chromium thiophosphate (C2/m)
functional: r²SCAN+rVV10
ΔH_f: -0.6 eV atom⁻¹

scandium vanadate (Cmcm)
functional: r²SCAN
ΔH_f: -3.1 eV atom⁻¹